Computed values

At the HSE06+D3(BJ) level, C₂N₂O₆S₂ in C2/c, no. 15 (at 3 GPa) shows a calculated band gap of 5.3 eV. According to DFT-HSE06, La2SiO5 in C2/c has a mean electron effective mass of 0.68 electron masses. According to DFT-HSE06, Mo₄GaTe₄Se₄ in F4̄3m, no. 216 (+1.5% biaxial strain in the (001) plane) has a net magnetic moment of 0.1 μB per atom. At the DFT (LDA) level, Hf₂FeIn in P4/mmm, no. 123 shows a volume of 17 Å³ per atom. At the DFT-PBEsol level, La₄SeS₃O₄ in Cm, no. 8 (at 4 GPa) shows a calculated smallest direct gap of 1.738 eV. At the DFT-r2SCAN level, AgCdPS₄ in I4̄, no. 82 shows a formation energy of -0.4 eV per atom. At the PET-OMat-S (machine-learned potential) level, ZnHg5S2Te4 in P3m1 shows a lowest optical phonon at the zone centre (negative if imaginary) of 14.81 cm⁻¹. According to PET-OMat-S (machine-learned potential), LaPt₃B in P4mm, no. 99 has a shear modulus (Hill average) of 53.74 GPa, a Young's modulus (Hill average) of 145.1 GPa, an elastic constant C11 of 218.7 GPa, an elastic constant C12 of 131.6 GPa, an elastic constant C13 of 130.4 GPa and an elastic constant C33 of 223.8 GPa. According to evGW0@r²SCAN, Cd₃Y₂O₆ in R3m, no. 160 (on the lattice of Mg3Y2O6) has a calculated band gap of 2.1 eV. At the MS0 level, Zr₂Rh₄NiIr in Cmmm, no. 65 (remark: doubtful: it includes the strain energy of another functional's geometry) shows a formation energy of -0.7 eV per atom. According to rev-vdW-DF2, YSe₅ in Cmcm, no. 63 has a formation energy of -0.7 eV per atom. At the MACE-MPA-0 (machine-learned potential) level, SnB₂ZrO₆ in R3̄, no. 148 shows a shear modulus (Hill average) of 36.78 GPa, a Young's modulus (Hill average) of 98.60 GPa, an elastic constant C11 of 210.4 GPa, an elastic constant C12 of 91.09 GPa, an elastic constant C13 of 75.69 GPa and an elastic constant C33 of 100.6 GPa.